crystal	system	theory	remark	result
the reactant complex of the gas-phase silylation AlF3 + Si2H6 → Al(SiH3)F2 + SiH3F	singlet	ωB97M-V//ωB97X-D3(BJ)	not checked against measurements	H_rel (298 K, separated reactants as zero) -39.2 kJ mol⁻¹
cleavage by aqueous OH⁻ of the P–O bond in the PSG cluster model PO(OH)2-OPO(OH)2	3 extra explicit H2O, [etchant] = 1 M, dissociative mechanism	ωB97M-V/SMD//B3LYP-D4	this method missed its lab check; no saddle was found, so a constrained structure stands in for it	electronic energy of the first transition state relative to the separated reactants (P-O breaks and 3 H transfers) -80.5 kJ/mol; relative electronic energy of TS2 (P–O bond forming, separated reactants = 0) -80.6 kJ mol⁻¹
aqueous conversion of [CoCl3(H2O)3]⁻ (distorted octahedral, quartet) to [CoCl3(H2O)]⁻ (tetrahedral, quartet)	balancing H2O in the liquid state	r2SCAN-D4/SMD//B3LYP-D4 with no outer waters	not checked against measurements	ΔG°(25 °C) -27.9 kJ mol⁻¹
dissociation of gaseous SOCl2⁺ into SOCl and Cl⁺	-	ωB97M-V//ωB97X-D3(BJ)	not checked against measurements	ΔE_diss(0 K) 4.43 eV
amorphous HfO2 with 6.7 OH per 100 Å² of surface	dimethylbis(methylcyclopentadienyl)hafnium adsorbed on a full inhibitor layer of acetic acid (bound by AcOH + OH* → C2H3O2* + H2O; 6.7 per nm²), less one molecule per cell,, 1.19 nm² supercell, gas pressure 10 Pa	transition-state theory on r2SCAN+rVV10	not checked against measurements; one patch of a glass that a learned potential made; with estimated vibrations	log10 of the equilibrium fractional coverage by the intact molecule at 250 °C, ignoring reactions -7.6
gas-phase reaction NbCl3 → NbCl2 + Cl	-	r2SCAN-D4//PBE0-D3(BJ)	not checked against measurements	298 K enthalpy of reaction 426.9 kJ mol⁻¹
a-Si3N4 with 4.3 NH2/nm² and 4.3 NH/nm²	reaction WCl5 → WCl5* (in which the surface's Si-N bond parts), in-plane cell area 1.16 nm²	HSE06-D3(BJ)//r2SCAN+rVV10	not checked against measurements; its edge-sharing tetrahedra may be unusually reactive; one patch of a glass that a learned potential made; the slab has a lower form	ΔE, separated reactants → adsorbed products -1.89 eV
scission of the Si-N bond of Si(OH)3-NHSiH3 (a Si3N4 model cluster) by HF2⁻ in aqueous solution	extra explicit waters: 3, etchant: 1 M, mechanism: associative	ωB97M-V/SMD//B3LYP-D4	this method missed its lab check; ωB97M-V's Si-N barriers are far below those from measured etch rates	Gibbs free energy of activation ΔG‡ at 25 °C for the greatest climb from the reactants or any previously reached minimum 56.5 kJ mol⁻¹; base-10 logarithm of the per-bond Eyring rate in s⁻¹ at 25 °C and an etchant concentration of 1 mol L⁻¹ 2.9; base-10 logarithm of the second-order rate constant per bond in L/(mol·s) from the Eyring equation at 25 °C and infinite dilution 2.9